Calculated properties

Calculations on SrZnCl4 [I4_1/a] with DFT-HSE06 yield a cell length a of 6.538 Å, a cell length c of 14.51 Å, a volumetric mass density of 3.157 g/cm^3, an average nearest-neighbor distance ⟨dNN⟩ of 2.414 Å and a minimum nearest-neighbour distance of 2.299 Å.
Calculations on Al substituting for Ge in MgPt7Ge2Bi2 [Fmmm] (1 in 4) with DFT-r2SCAN yield a cell length a of 5.585 Å, a b-axis length of 5.586 Å, a cell length c of 30.25 Å, an avg. dopant–NN distance (5 neighbors) of 2.481 Å and a relative change in mean atomic volume of -0.117 %.
With DFT-r2SCAN, we obtain for LiSnBr3 [P-1] a cell length a of 4.347 Å, a b-axis length of 7.245 Å and a cell length c of 10.21 Å.
With DFT-r2SCAN, we obtain for YPd2Al3 [P6/mmm] a cell length a of 5.362 Å and a cell length c of 4.203 Å.